DFT results

r²SCAN+rVV10 run on CuCl2(001) slab, top Cu atom (originally bonded to 4 Cl) carrying 2 CH3COO (the surface has 2 Cl fewer), cell area 1.67 nm² (remark: a lower magnetic state may exist) finished: Bader charge of the Cu atom = 1.11 e, total Bader charge of the ligands = -1.19 e, outward displacement of the Cu atom = 0.31 Å, length of the Cu atom's shortest bond to the surface = 2.26 Å, number of the Cu atom's remaining bonds to the surface = 3
r²SCAN+rVV10 run on adsorbed zinc cluster of 2 atoms on clean NiAl(110), no reaction with the surface (remark: this method missed its lab check) finished: energy of the heaped or upright form less the flat-lying form = 0.86 eV
HISS run on O vacancy near the interface of orthorhombic Hf0.5Zr0.5O2(100) on amorphous Al2O3, site 4.6 Å inside orthorhombic Hf0.5Zr0.5O2, counted from interface 2, coordinated to 1 Hf and 2 Zr (remark: one site in one model; the same calculation in HSE06 missed its lab check) finished: transition level above valence band of orthorhombic Hf0.5Zr0.5O2 (+2/+1) = 4.18 eV, transition level above valence band of orthorhombic Hf0.5Zr0.5O2 (+1/0) = 4.74 eV, transition level above valence band of orthorhombic Hf0.5Zr0.5O2 (0/-2) = 5.91 eV
DD-PBE0 on HSE06 geometries run on beta-Si3N4 (space group P63/m), Tc on Si's site, charge 0, spin 1/2, about Cs symmetry, nucleus: N with 2 Si at 1.70 to 1.72 Å and 1 Tc at 1.87 Å, 1.87 Å from the atom with the most spin finished: isotropic ¹⁴N hyperfine coupling a = -2.82 MHz, axial ¹⁴N hyperfine coupling b (A∥ = a + 2b) = -0.47 MHz, quadrupole coupling eQVzz/h of ¹⁴N = 0.80 MHz, net spin on the atom (in its Voronoi cell) = 0.001 electrons
r²SCAN+rVV10 run on Si(100)-(2×1) with coadsorbed OH and H (one pair per dimer, all OH along one edge of the dimer row), loss peak (mostly the Si-H stretch of SiH bonded to three Si) in the infrared difference spectrum (after less before, reacting groups only, field normal to the surface, 20 cm-1 line width) of the step O-H* + O-HfCl3* → (O)2HfCl2* + HCl (earlier: HfCl4 binds at O-H and loses Cl as HCl), simulation cell of 1.2 nm² (remark: the product may have lower forms) finished: harmonic wavenumber = 2186 cm-1
DFT (r2SCAN) run on amorphous 1:4:1 indium-gallium-zinc oxide, In atom (bonded to 5 O; to 6 O without the defect; 2.38 Å from the defect) at an O vacancy holding two H (charge +2; as one H on metal and a hydroxyl; the missing O was bonded to 1 In, 1 Ga and 2 Zn; nearest metals Zn at 1.9 Å, Zn at 2.0 Å, Ga at 2.2 Å, In at 2.4 Å and Ga at 3.5 Å) (remark: not checked against measurements; a learned potential made the glass; the structure isn't a minimum in HSE06; without the cell's charged background, about 0.2 eV higher per unit of positive charge; with the core hole its sign may differ) finished: initial-state In 1s binding-energy shift (relative to its element's mean in the defect-free film) = 0.28 eV, initial-state In 1s binding-energy shift (relative to the same atom without the defect) = 0.14 eV
optB88-vdW//rev-vdW-DF2 run on reaction MoH2Cp2(g) + 2 SiH4(g) → MoSi2(s) + 10/3 CH3CCH(g) + 10/3 H2(g) (remark: this method missed its lab check, putting depositions too far uphill) finished: electronic reaction energy = 2.74 eV, reaction free energy with each gas at 1 bar (200 °C) = -0.06 eV, reaction free energy with each gas at 1 bar (300 °C) = -0.63 eV, reaction free energy with each gas at 1 bar (400 °C) = -1.21 eV
PBEsol ΔSCF on r²SCAN+rVV10 geometries run on NH-terminated TiN(111) (1 ML of NH on the sites of the next N layer), Si atom (in SiH2; bonded to 2 H, and to 2 N of the surface) of reacted SiH2I2 (split into SiH2 (on N) and 2 × I (with no bond to the surface)), areal coverage of 1.08 per square nanometer (remark: its lab check passed, but had no case like this; an idealized termination; other products may be lower) finished: core-level Si 2p3/2 binding energy (from the Fermi level, calibrated to one measured line) = 100.79 eV
ωB97M-V//ωB97X-D3(BJ) run on gas-phase dissociative ionization e⁻ + Hf(iPr)(NMe2)3 → Hf(iPr)(NMe2)2⁺ (rearranged) + NMe2 + 2 e⁻ (remark: not checked against measurements) finished: thermochemical threshold energy at 0 K = 9.54 eV
r²SCAN molecular dynamics run on Si0.5Ge0.5(100)-2×1:H (one per dimer atom) after H→F exchange at 4.9 per nm², recoil ejection of SiF2 from the surface, 5.502 eV center-of-mass recoil of SiF2 along the outward normal, with its Si atom 3.01 Å below the highest atom and 2 Si-Si bonds to the substrate, cell area 1.22 nm², T = 0 K, one trajectory finished: force pulling the SiF2 back (at 13.3 fs) = 2.76 eV/Å, force pulling the SiF2 back (at 28.3 fs) = 3.49 eV/Å, force pulling the SiF2 back (at 47.8 fs) = 3.09 eV/Å, force pulling the SiF2 back (at 89.8 fs) = 1.52 eV/Å, force pulling the SiF2 back (at 269.8 fs) = -0.13 eV/Å, force pulling the SiF2 back (at 383.8 fs) = -0.12 eV/Å
HISS + one-dimensional multiphonon theory with HSE06 coupling run on 4H-SiC (space group P63mc), Be on Si's site next to Mg on Si's site, on the hexagonal site of Si and the hexagonal site of Si, net spin 2 μB at charge 0 and 1 μB at charge -1, in a metastable form at charge -1 (remark: the spin is unsure; such values missed their lab check badly, and real capture can be far faster) finished: direct multiphonon capture cross-section at 300 K (hole capture at charge -1) = 5.7e-15 cm²
HSE06 on r²SCAN geometries run on amorphous gallium-zinc oxide (1:2 Ga:Zn), Zn atom (neighbours O at 2.00, 2.00, 2.02, 2.13 and 2.23 Å; nearest metal Ga at 2.99 Å; 4.88 Å from the defect) at an O vacancy holding one H (charge 0; as H on metal; the missing O was bonded to 1 Ga and 2 Zn; nearest metals Zn at 1.7 Å, Ga at 1.9 Å, Zn at 2.3 Å, Zn at 3.2 Å and Zn at 3.4 Å) (remark: not checked against measurements; a learned potential made the glass; it may ionize in a larger cell; the isotropic part lacks core polarization; this form is never the stable one in HSE06) finished: isotropic ⁶⁷Zn hyperfine coupling = 15.6 MHz, principal ⁶⁷Zn hyperfine value (smallest in size) = 14.8 MHz, principal ⁶⁷Zn hyperfine value (middle in size) = 15.0 MHz, principal ⁶⁷Zn hyperfine value (largest in size) = 17.0 MHz